Calculated properties

Crystal & Symmetry & System & Method & Remark & Result \\
\hline
trigonal Li$_{2}$RhO$_{2}$F & P$\bar{3}$m1 & - & r2SCAN & - & ε$_{s}$ 17 \\
monoclinic Hg$_{2}$MgZn$_{3}$S$_{6}$ & Cm & - & HSE06 & without LO-TO splitting & highest-frequency Γ mode without LO–TO splitting 357 cm-1 \\
SnGe3 & P3m1 & -1% uniaxial strain along [11-20] & MACE-MPA-0 (machine-learned potential) & - & cell volume per atom 26 Å3/atom \\
tetragonal Pt$_{3}$Ni$_{2}$In & P4/mmm & constrained to the Pt$_{3}$Ni$_{2}$Au lattice & LDA & - & computed VBM–CBM gap 0.0 eV \\
C11b Zr$_{2}$Pd & - & shear strain of +4.5% between the [110] and [001] directions & LDA & - & DOS within ~0.2 eV of E$_{F}$ 0.660 states/eV per atom; ⟨v$_{F}$⟩ 4.324 10⁵ m/s; strain-induced change in total energy 8.361 meV atom⁻¹; shear component of the stress tensor 3.150 GPa \\
orthorhombic MoPt$_{2}$ & Immm & (100) in-plane biaxial strain of -0.8% & HISS & - & DOS within ~0.2 eV of E$_{F}$ 0.452 states/eV per atom; ⟨v$_{F}$⟩ 6.921 10⁵ m/s; strain-induced change in total energy 3.890 meV atom⁻¹; average in-plane stress (tensile positive) -5.160 GPa \\
triclinic Cd$_{2}$SnPbGe$_{2}$P$_{2}$As$_{2}$ & P1 & (100) in-plane biaxial strain of +0.8% & MACE-MPA-0 (machine-learned potential) & - & strain-induced change in total energy 0.469 meV atom⁻¹; average in-plane stress (tensile positive) 0.363 GPa \\
trigonal ScInAlN$_{3}$ & P3m1 & external pressure of 2 GPa & PET-OMAD-S (machine-learned potential) & - & lattice thermal conductivity (κ$_{xx}$ + κ$_{yy}$ + κ$_{zz}$)/3 at room temperature 9.777 W/m-K; κ$_{L}$ (⊥ c, 300 K) 10.10 W/m-K; c-axis phonon thermal conductivity κ$_{ph}$ at room temperature 9.129 W/m-K; κ$_{l}$,avg (300 K, no isotope scattering) 9.785 W/m-K \\
Ga4BAs5 & I-4m2 & +1% uniaxial strain along [100] & GFN1-xTB (tight binding) & - & strain-induced change in total energy 0.646 meV atom⁻¹; stress along the uniaxial loading direction (positive for tension) 0.949 GPa \\
tetragonal ordered CuIn$_{0.5}$Ga$_{0.5}$Te$_{2}$ & I$\bar{4}$ & (110) in-plane biaxial strain of +1.5% & PBEsol & - & strain-induced change in total energy 3.836 meV atom⁻¹; average in-plane stress (tensile positive) 1.437 GPa \\
rhombohedral HfGeS$_{2}$ & R$\bar{3}$m & - & r2SCAN & - & in-plane ρλ product 11.76 10⁻¹⁶ Ω m²; ρλ figure of merit for c-axis transport 23.17 10⁻¹⁶ Ω m² \\
monoclinic Hg$_{3}$BiClI$_{2}$ & Pm & - & r2SCAN & - & volumetric mass density 6.893 g/cm^3; mean distance to the closest neighbouring atom 2.761 Å; unit cell dimension a 7.074 Å; lattice constant b 5.007 Å; unit-cell parameter c 7.614 Å; β (conventional cell) 100.7 degrees \\
Cs2RbTlCl4 & I4/mmm & +2% uniaxial strain along [001], other dimensions held & PBEsol+D3(BJ) & - & strain-induced change in total energy 1.952 meV atom⁻¹; stress along the uniaxial loading direction (positive for tension) 0.847 GPa \\
Cu2GaAlO4 & P-6m2 & - & r2SCAN+D4 & - & cell volume per atom 10 Å3/atom \\
K2SrZn2S4 & C2/m & - & TASK & - & computed VBM–CBM gap 4.0 eV \\
orthorhombic Mn$_{2}$Co$_{3}$Al & Cmmm & - & PBEsol & - & formation energy -0.2 eV/atom \\
trigonal SrLaAg$_{2}$Pb$_{2}$ & P$\bar{3}$m1 & - & LDA & doubtful: it includes the strain energy of another functional's geometry & formation energy -0.5 eV/atom \\
tetragonal Mg$_{2}$Sc$_{2}$Cu & I4/mmm & - & HSE06 & - & DOS within ~0.4 eV of E$_{F}$ 0.536 states/eV per atom \\
trigonal CaCu$_{2}$P$_{2}$ & P$\bar{3}$m1 & - & PBEsol & - & lowest q = 0 optical phonon frequency ν$_{opt}$ (minus sign if imaginary) 94.68 cm-1; e-ph resistivity at room temperature (I ∥ ab) 19.51 μΩ-cm; phonon-limited resistivity along the c axis at room temperature 43.47 μΩ-cm; dimensionless electron–phonon coupling λ$_{el}$-ph 0.486; electron mean free path (EMFP) at room temperature 5.377 nm \\
rhombohedral LaLu$_{3}$O$_{6}$ & R3 & - & r2SCAN & - & volumetric mass density 8.775 g/cm^3; mean distance to the closest neighbouring atom 2.200 Å; unit cell dimension a 5.775 Å; unit-cell parameter c 14.94 Å; mean distance d$_{avg}$ of the 6 nearest atoms from the Lu site 2.238 Å \\
NaSc2BiO6 & #146 & under 8 GPa & revPBE0+SOC & - & computed smallest valence-to-conduction band gap at the same k-point 4.500 eV \\
monoclinic Cs$_{2}$Li$_{2}$SnO$_{4}$ & C2/m & - & r2SCAN & - & ε$_{s}$ 12 \\
trigonal Ta$_{5}$W & P$\bar{3}$m1 & external pressure of 8 GPa & HSE06 & - & cell volume per atom 17 Å3/atom \\
Na2ScInI6 & R3 & - & PBEsol & - & formation energy -1.2 eV/atom \\